At the optB88-vdW//rev-vdW-DF2 level, the reaction Mo(Cp)* → Mo* + (Cp)* on Mo(110) precovered with 10.7 O per nm² (1.12 nm² cell) (remark: this method puts whole depositions too far uphill; the layer rearranges into a higher form than its reference, and a lower one may exist; the layer has a lower arrangement that the search missed) shows a reaction energy E_rxn, non-interacting separate adsorbates of 1.22 eV.
At the r2SCAN+rVV10//rev-vdW-DF2 level, the reaction RuO3* → RuO2* + O* on Ru(0001) precovered with 5.9 N per nm² (1.02 nm² cell) (remark: this method puts whole depositions too far uphill) shows a reaction energy E_rxn, non-interacting separate adsorbates of -0.39 eV.
According to r2SCAN+rVV10, the reaction O-H* + Hf(MeCp)2Me2 → O-Hf(MeCp)2Me* + CH4 (Hf(MeCp)2Me2 = dimethylbis(methylcyclopentadienyl)hafnium) at a full inhibitor layer of (dimethylamino)trimethylsilane (bound by SiMe3(NMe2) + H* → SiC3H9* + C2H7N; 2.8 per nm²) on amorphous SiO₂ with 4.1 OH/nm² (1.45 nm² cell) (remark: not checked against measurements; a spectator ligand has slipped on or left its metal; one patch of a glass that a learned potential made; the slab has a lower form) has a reaction energy with the products still adsorbed, referenced to the separated reactants of 0.90 eV and a reaction energy to the fully separated products, referenced to the separated reactants of 0.62 eV.